Calculated properties

W native oxide, modeled as a-WO₃ with 4.1 OH/nm², reaction O-[C3H9Si]* + MoO2Cl2 → O-MoOCl2(O[C3H9Si])* at a full inhibitor layer of (dimethylamino)trimethylsilane (bound by SiMe3(NMe2) + H* → SiC3H9* + C2H7N; 2.7 per nm²), less one molecule per cell,, 1.46 nm² cell, gas at 10 Pa; transition-state theory on r2SCAN+rVV10 (remark: not checked against measurements; one patch of a glass that a learned potential made; with estimated vibrations); log10 of the first-order pre-exponential factor for reaction of the adsorbed species in s⁻¹ at 400 °C: 12.3; common logarithm of the forward reaction rate coefficient (per second, from the adsorbed state) at 400 °C: 0.4
amorphous Al₂O₃ with 7.2×10¹⁴ OH/cm², reaction O-H* + Hf(NMe2)4 → O-Hf(NMe2)3* + HNMe2 (Hf(NMe2)4 = tetrakis(dimethylamido)hafnium) at a full inhibitor layer of ethanol (bound by EtOH + OH* → C2H5O* + H2O; 5.4 per nm²), 1.11 nm² cell, gas at 10 Pa; transition-state theory on r2SCAN+rVV10 (remark: not checked against measurements; a surface atom is drawn up, over an unknown barrier; from a constrained structure, not a true saddle; one patch of a glass that a learned potential made; the slab has a lower form; the top may be a constrained point on the way into the layer; with estimated vibrations); log10 of the first-order pre-exponential factor for reaction of the adsorbed species in s⁻¹ at 250 °C: 9.9; common logarithm of the forward reaction rate coefficient (per second, from the adsorbed state) at 250 °C: -3.5
bare W(110), reaction [C2H5O]* + Mo(NtBu)2(NMe2)2 → NMe2* + [C2H5O]Mo(NtBu)2(NMe2) (Mo(NtBu)2(NMe2)2 = bis(tert-butylimido)bis(dimethylamido)molybdenum) at a full inhibitor layer of ethanol (bound by EtOH → C2H5O* + ½ H2; 6.7 per nm²), less one molecule per cell,, 1.48 nm² cell, gas at 10 Pa; transition-state theory on r2SCAN+rVV10 (remark: not checked against measurements; a higher saddle may lie on the way; an inhibitor lifts off the surface, over an unknown barrier; an unconfirmed saddle; the reference layer relaxed to a lower form; with estimated vibrations); log10 of the first-order pre-exponential factor for reaction of the adsorbed species in s⁻¹ at 250 °C: 9.3; common logarithm of the forward reaction rate coefficient (per second, from the adsorbed state) at 250 °C: -19.9
methylated amorphous SiO₂ with 2.8 × 10¹⁴ Si-CH₃/cm² and 1.4 × 10¹⁴ OH/cm² (SiOCH model), reaction AsH3 → AsH2* + H* (with the H going to the surface's O, opening one of the surface's Si-O bonds), 1.45 nm² cell, gas at 10 Pa; transition-state theory on r2SCAN+rVV10 (remark: this method missed its lab check on sticking probabilities; a lower path may exist; one patch of a glass that a learned potential made; the slab may have a lower form; with estimated vibrations); log10 of the first-order pre-exponential factor for reaction of the adsorbed species in s⁻¹ at 250 °C: 11.0; common logarithm of the forward reaction rate coefficient (per second, from the adsorbed state) at 250 °C: -14.3
clean (0001) surface of ruthenium, reaction [C6H17N2Si]* + Ru(dmpd)2 → dmpd* + [C6H17N2Si]Ru(dmpd)* (Ru(dmpd)2 = bis(2,4-dimethylpentadienyl)ruthenium) at a full inhibitor layer of bis(dimethylamino)dimethylsilane (bound by SiMe2(NMe2)2 → SiC6H17N2* + ½ H2; 1.9 per nm²), 1.57 nm² cell, gas at 10 Pa; transition-state theory on r2SCAN+rVV10 (remark: not checked against measurements; from a constrained structure, not a true saddle; with estimated vibrations); log10 of the first-order pre-exponential factor for reaction of the adsorbed species in s⁻¹ at 250 °C: 12.3; common logarithm of the forward reaction rate coefficient (per second, from the adsorbed state) at 250 °C: -20.6
amorphous HfO2 with 6.7 OH per nm², reaction O-H* + HfCp2Cl2 → O-Hf(C5H5)Cl2* + CpH (HfCp2Cl2 = dichlorobis(cyclopentadienyl)hafnium) at a full inhibitor layer of aniline (bound by aniline + OH* → C6H6N* + H2O; 4.2 per nm²), less one molecule per cell,, 1.19 nm² cell, gas at 10 Pa; transition-state theory on r2SCAN+rVV10 (remark: not checked against measurements; from a constrained structure, not a true saddle; one patch of a glass that a learned potential made; with estimated vibrations); log10 of the first-order pre-exponential factor for reaction of the adsorbed species in s⁻¹ at 250 °C: 11.6; common logarithm of the forward reaction rate coefficient (per second, from the adsorbed state) at 250 °C: -11.8
native copper oxide modeled as Cu₂O(100) with 5.6 bridging OH nm⁻², reaction Hf(NMe2)4 → Hf(NMe2)3* + NMe2* (Hf(NMe2)4 = tetrakis(dimethylamido)hafnium) at a full inhibitor layer of butylphosphonic acid (bound by BuPO3H2 + OH* → PC4H10O3* + H2O; 5.6 per nm²), less one molecule per cell,, 1.43 nm² cell, gas at 10 Pa; transition-state theory on r2SCAN+rVV10 (remark: not checked against measurements; from a constrained structure, not a true saddle; the reference layer relaxed to a lower form; with estimated vibrations); log10 of the first-order pre-exponential factor for reaction of the adsorbed species in s⁻¹ at 250 °C: 9.9; common logarithm of the forward reaction rate coefficient (per second, from the adsorbed state) at 250 °C: -60.4
bare TiN(100) surface, reaction [C4H7O]* + HfCl4 → Cl* + [C4H7O]HfCl3* at a full inhibitor layer of butanal (bound by butanal → C4H7O* + ½ H2; 5.6 per nm²), less one molecule per cell,, 1.78 nm² cell, gas at 10 Pa; transition-state theory on r2SCAN+rVV10 (remark: not checked against measurements; from a constrained structure, not a true saddle; the rate leaves out the wait in a deeper state, so may be far too fast; the top may be a constrained point on the way into the layer; with estimated vibrations); log10 of the first-order pre-exponential factor for reaction of the adsorbed species in s⁻¹ at 250 °C: 12.1; common logarithm of the forward reaction rate coefficient (per second, from the adsorbed state) at 250 °C: 10.4